HSE06 (partly with r²SCAN force constants) + T-matrix and Boltzmann transport predicts that a N dopant on an O site in bromellite (BeO) (charge 0, 1 unpaired e⁻, defect conc. 1E20/cm³) (remark: the same calculation in r2SCAN missed its lab check; leaves out scattering by the defect's spin or reorientation) has a ⟨τ_ph-def⁻¹⟩ at 3 THz (mass difference only) of 0.0022 ns⁻¹, a ⟨τ_ph-def⁻¹⟩ at 4 THz (mass difference only) of 0.0071 ns⁻¹, a ⟨τ_ph-def⁻¹⟩ at 6 THz (mass difference only) of 0.038 ns⁻¹, a ⟨τ_ph-def⁻¹⟩ at 8 THz (mass difference only) of 0.13 ns⁻¹, a ⟨τ_ph-def⁻¹⟩ at 12 THz (mass difference only) of 1.2 ns⁻¹ and a ⟨τ_ph-def⁻¹⟩ at 16 THz (mass difference only) of 1.8 ns⁻¹.
r²SCAN + T-matrix and Boltzmann transport gives a B dopant on a P site in InP (defects of charge -2 at 1 × 10²⁰ cm⁻³, no scattering by free electrons or holes) (remark: this method missed its lab check on dopants that give free carriers) a ⟨τ_ph-def⁻¹⟩ at 0.5 THz (mass difference only) of 0.0015 ns⁻¹, a ⟨τ_ph-def⁻¹⟩ at 1 THz (mass difference only) of 0.030 ns⁻¹, a ⟨τ_ph-def⁻¹⟩ at 1.5 THz (mass difference only) of 0.24 ns⁻¹, a ⟨τ_ph-def⁻¹⟩ at 2 THz (mass difference only) of 1.3 ns⁻¹ and a ⟨τ_ph-def⁻¹⟩ at 3 THz (mass difference only) of 1.1 ns⁻¹.
r²SCAN + T-matrix and Boltzmann transport predicts that a Rh dopant on a C site in 4H-SiC (1×10²⁰ cm⁻³ defects of charge +1 on quasi-cubic C sites of the 4H lattice, ignoring scattering by free carriers) (remark: this method missed its lab check on dopants that give free carriers) has a ⟨τ_ph-def⁻¹⟩ at 2 THz (mass difference only) of 0.94 ns⁻¹, a ⟨τ_ph-def⁻¹⟩ at 3 THz (mass difference only) of 6.9 ns⁻¹, a ⟨τ_ph-def⁻¹⟩ at 4 THz (mass difference only) of 43 ns⁻¹, a ⟨τ_ph-def⁻¹⟩ at 6 THz (mass difference only) of 370 ns⁻¹, a ⟨τ_ph-def⁻¹⟩ at 8 THz (mass difference only) of 89 ns⁻¹ and a ⟨τ_ph-def⁻¹⟩ at 12 THz (mass difference only) of 74 ns⁻¹.
PBEsol (partly with r²SCAN force constants) + T-matrix and Boltzmann transport gives a Si dopant on an As site in cubic BAs (defects of charge -1 at 1 × 10²⁰ cm⁻³, no scattering by free electrons or holes) (remark: the same calculation in r2SCAN missed its lab check on dopants that give free carriers) a ⟨τ_ph-def⁻¹⟩ at 1.5 THz (mass difference only) of 0.092 ns⁻¹, a ⟨τ_ph-def⁻¹⟩ at 2 THz (mass difference only) of 0.29 ns⁻¹, a ⟨τ_ph-def⁻¹⟩ at 3 THz (mass difference only) of 1.5 ns⁻¹, a ⟨τ_ph-def⁻¹⟩ at 4 THz (mass difference only) of 6.4 ns⁻¹, a ⟨τ_ph-def⁻¹⟩ at 6 THz (mass difference only) of 42 ns⁻¹ and a ⟨τ_ph-def⁻¹⟩ at 8 THz (mass difference only) of 47 ns⁻¹.
r²SCAN + T-matrix and Boltzmann transport predicts that a Zn dopant on a Ga site in alpha-Ga2O3 (R-3c) (defects of charge -1 at 1 × 10²⁰ cm⁻³, no scattering by free electrons or holes) (remark: this method missed its lab check on dopants that give free carriers) has a ⟨τ_ph-def⁻¹⟩ at 1.5 THz (mass difference only) of 0.00097 ns⁻¹, a ⟨τ_ph-def⁻¹⟩ at 2 THz (mass difference only) of 0.0034 ns⁻¹, a ⟨τ_ph-def⁻¹⟩ at 3 THz (mass difference only) of 0.025 ns⁻¹, a ⟨τ_ph-def⁻¹⟩ at 4 THz (mass difference only) of 0.17 ns⁻¹, a ⟨τ_ph-def⁻¹⟩ at 6 THz (mass difference only) of 0.40 ns⁻¹ and a ⟨τ_ph-def⁻¹⟩ at 8 THz (mass difference only) of 0.55 ns⁻¹.
PBEsol (partly with r²SCAN force constants) + T-matrix and Boltzmann transport gives a Pb dopant on a Ga site in GaN (defects of charge +1 at 1 × 10²⁰ cm⁻³, no scattering by free electrons or holes) (remark: the same calculation in r2SCAN missed its lab check on dopants that give free carriers; from a small supercell, whose images affect the defect strongly) a ⟨τ_ph-def⁻¹⟩ at 1 THz (mass difference only) of 0.22 ns⁻¹, a ⟨τ_ph-def⁻¹⟩ at 1.5 THz (mass difference only) of 1.5 ns⁻¹, a ⟨τ_ph-def⁻¹⟩ at 2 THz (mass difference only) of 7.4 ns⁻¹, a ⟨τ_ph-def⁻¹⟩ at 3 THz (mass difference only) of 150 ns⁻¹, a ⟨τ_ph-def⁻¹⟩ at 4 THz (mass difference only) of 56 ns⁻¹ and a ⟨τ_ph-def⁻¹⟩ at 6 THz (mass difference only) of 33 ns⁻¹.
r²SCAN + T-matrix and Boltzmann transport gives Bi on Al's site in wurtzite AlN (P63mc) (charge +2, no free-carrier scattering, 1e20 defects/cm³) (remark: this method missed its lab check on dopants that give free carriers) a ⟨τ_ph-def⁻¹⟩ at 2 THz (mass difference only) of 11 ns⁻¹, a ⟨τ_ph-def⁻¹⟩ at 3 THz (mass difference only) of 260 ns⁻¹, a ⟨τ_ph-def⁻¹⟩ at 4 THz (mass difference only) of 450 ns⁻¹, a ⟨τ_ph-def⁻¹⟩ at 6 THz (mass difference only) of 81 ns⁻¹, a ⟨τ_ph-def⁻¹⟩ at 8 THz (mass difference only) of 56 ns⁻¹ and a ⟨τ_ph-def⁻¹⟩ at 12 THz (mass difference only) of 77 ns⁻¹.
r²SCAN + T-matrix and Boltzmann transport predicts that a substitutional O atom in cubic diamond (C) (defects of charge -2 at 1 × 10²⁰ cm⁻³, no scattering by free electrons or holes) (remark: this method missed its lab check on dopants that give free carriers) has a ⟨τ_ph-def⁻¹⟩ at 4 THz (mass difference only) of 0.0048 ns⁻¹, a ⟨τ_ph-def⁻¹⟩ at 6 THz (mass difference only) of 0.026 ns⁻¹, a ⟨τ_ph-def⁻¹⟩ at 8 THz (mass difference only) of 0.090 ns⁻¹, a ⟨τ_ph-def⁻¹⟩ at 12 THz (mass difference only) of 0.64 ns⁻¹, a ⟨τ_ph-def⁻¹⟩ at 16 THz (mass difference only) of 4.0 ns⁻¹ and a ⟨τ_ph-def⁻¹⟩ at 24 THz (mass difference only) of 10 ns⁻¹.
PBEsol (partly with r²SCAN force constants) + T-matrix and Boltzmann transport gives an Au dopant on a Zn site in ZnO (charge state -1, off-center Au, free-carrier scattering neglected, defect concentration 1×10²⁰ cm⁻³) (remark: the same calculation in r2SCAN missed its lab check on dopants that give free carriers; the longest shear waves are probably too slow) a ⟨τ_ph-def⁻¹⟩ at 0.5 THz (mass difference only) of 0.056 ns⁻¹ and a ⟨τ_ph-def⁻¹⟩ at 1 THz (mass difference only) of 1.2 ns⁻¹.
PBEsol (partly with r²SCAN force constants) + T-matrix and Boltzmann transport gives a N dopant on an O site in monoclinic HfO2 (P21/c) (O site with CN = 3, q = -1, defect conc. 1E20/cm3, excl. free-carrier scattering) (remark: the same calculation in r2SCAN missed its lab check on dopants that give free carriers; the host's anharmonic force constants fit less well than usual) a ⟨τ_ph-def⁻¹⟩ at 1.5 THz (mass difference only) of 0.00016 ns⁻¹, a ⟨τ_ph-def⁻¹⟩ at 2 THz (mass difference only) of 0.00048 ns⁻¹, a ⟨τ_ph-def⁻¹⟩ at 3 THz (mass difference only) of 0.0029 ns⁻¹, a ⟨τ_ph-def⁻¹⟩ at 4 THz (mass difference only) of 0.019 ns⁻¹, a ⟨τ_ph-def⁻¹⟩ at 6 THz (mass difference only) of 0.31 ns⁻¹ and a ⟨τ_ph-def⁻¹⟩ at 8 THz (mass difference only) of 5.7 ns⁻¹.
HSE06 (partly with r²SCAN force constants) + T-matrix and Boltzmann transport gives Cd on Ge's site in diamond-cubic Ge (Fd-3m) (charge -2, no free-carrier scattering, 1e20 defects/cm³) (remark: the same calculation in r2SCAN missed its lab check on dopants that give free carriers) a ⟨τ_ph-def⁻¹⟩ at 0.5 THz (mass difference only) of 0.0032 ns⁻¹, a ⟨τ_ph-def⁻¹⟩ at 1 THz (mass difference only) of 0.063 ns⁻¹, a ⟨τ_ph-def⁻¹⟩ at 1.5 THz (mass difference only) of 0.52 ns⁻¹, a ⟨τ_ph-def⁻¹⟩ at 2 THz (mass difference only) of 5.4 ns⁻¹, a ⟨τ_ph-def⁻¹⟩ at 3 THz (mass difference only) of 6.6 ns⁻¹ and a ⟨τ_ph-def⁻¹⟩ at 4 THz (mass difference only) of 2.8 ns⁻¹.
r²SCAN + T-matrix and Boltzmann transport gives a Sr dopant on a Ga site in GaAs (charge state -1, off-center Sr, free-carrier scattering neglected, defect concentration 1×10²⁰ cm⁻³) (remark: this method missed its lab check on dopants that give free carriers; rough, as an atom is too loosely held to be harmonic) a ⟨τ_ph-def⁻¹⟩ at 0.5 THz (mass difference only) of 0.00074 ns⁻¹, a ⟨τ_ph-def⁻¹⟩ at 1 THz (mass difference only) of 0.015 ns⁻¹, a ⟨τ_ph-def⁻¹⟩ at 1.5 THz (mass difference only) of 0.14 ns⁻¹, a ⟨τ_ph-def⁻¹⟩ at 2 THz (mass difference only) of 1.3 ns⁻¹, a ⟨τ_ph-def⁻¹⟩ at 3 THz (mass difference only) of 2.2 ns⁻¹ and a ⟨τ_ph-def⁻¹⟩ at 4 THz (mass difference only) of 0.40 ns⁻¹.
PBEsol (partly with r²SCAN force constants) + T-matrix and Boltzmann transport predicts that Ta on In's site in bixbyite In2O3 (Ia-3) (C2-symmetric In site, charge +2, no free-carrier scattering, 1e20 defects/cm³) (remark: the same calculation in r2SCAN missed its lab check on dopants that give free carriers) has a ⟨τ_ph-def⁻¹⟩ at 0.5 THz (mass difference only) of 0.0058 ns⁻¹, a ⟨τ_ph-def⁻¹⟩ at 1 THz (mass difference only) of 0.10 ns⁻¹, a ⟨τ_ph-def⁻¹⟩ at 1.5 THz (mass difference only) of 0.65 ns⁻¹, a ⟨τ_ph-def⁻¹⟩ at 2 THz (mass difference only) of 3.1 ns⁻¹, a ⟨τ_ph-def⁻¹⟩ at 3 THz (mass difference only) of 21 ns⁻¹ and a ⟨τ_ph-def⁻¹⟩ at 4 THz (mass difference only) of 22 ns⁻¹.
HSE06 (partly with r²SCAN force constants) + T-matrix and Boltzmann transport predicts that a S dopant on a P site in GaP (defects of charge +1 at 1 × 10²⁰ cm⁻³, no scattering by free electrons or holes) (remark: the same calculation in r2SCAN missed its lab check on dopants that give free carriers) has a ⟨τ_ph-def⁻¹⟩ at 0.5 THz (mass difference only) of 2.1e-06 ns⁻¹, a ⟨τ_ph-def⁻¹⟩ at 1 THz (mass difference only) of 3.7e-05 ns⁻¹, a ⟨τ_ph-def⁻¹⟩ at 1.5 THz (mass difference only) of 0.00021 ns⁻¹, a ⟨τ_ph-def⁻¹⟩ at 2 THz (mass difference only) of 0.00088 ns⁻¹ and a ⟨τ_ph-def⁻¹⟩ at 3 THz (mass difference only) of 0.0089 ns⁻¹.
r²SCAN + T-matrix and Boltzmann transport predicts that an O dopant on an As site in AlAs (charge state -1, off-center O, free-carrier scattering neglected, defect concentration 1×10²⁰ cm⁻³) (remark: this method missed its lab check on dopants that give free carriers) has a ⟨τ_ph-def⁻¹⟩ at 0.5 THz (mass difference only) of 0.0094 ns⁻¹, a ⟨τ_ph-def⁻¹⟩ at 1 THz (mass difference only) of 0.15 ns⁻¹, a ⟨τ_ph-def⁻¹⟩ at 1.5 THz (mass difference only) of 0.80 ns⁻¹, a ⟨τ_ph-def⁻¹⟩ at 2 THz (mass difference only) of 2.7 ns⁻¹, a ⟨τ_ph-def⁻¹⟩ at 3 THz (mass difference only) of 19 ns⁻¹ and a ⟨τ_ph-def⁻¹⟩ at 4 THz (mass difference only) of 59 ns⁻¹.
HSE06 (partly with r²SCAN force constants) + T-matrix and Boltzmann transport gives an As dopant on an O site in MgO (1 × 10^20 defects per cm^3, each with charge +1 and 2 unpaired electrons, no phonon scattering by free carriers) (remark: the same calculation in r2SCAN missed its lab check on dopants that give free carriers; leaves out scattering by the defect's spin or reorientation) a ⟨τ_ph-def⁻¹⟩ at 2 THz (mass difference only) of 0.63 ns⁻¹, a ⟨τ_ph-def⁻¹⟩ at 3 THz (mass difference only) of 4.4 ns⁻¹, a ⟨τ_ph-def⁻¹⟩ at 4 THz (mass difference only) of 24 ns⁻¹, a ⟨τ_ph-def⁻¹⟩ at 6 THz (mass difference only) of 180 ns⁻¹, a ⟨τ_ph-def⁻¹⟩ at 8 THz (mass difference only) of 32 ns⁻¹ and a ⟨τ_ph-def⁻¹⟩ at 12 THz (mass difference only) of 19 ns⁻¹.